DFT results

[hybrid DFT (HSE06)] tetragonal Ga8PAs7 (#121), In on the Ga site (In_Ga) (next to 3 As and 1 P), sublattice concentration 1/16: calculated largest spacing between adjacent energy levels near the Fermi level = 1.344 eV, calculated electronic gap between occupied and empty levels = 1.344 eV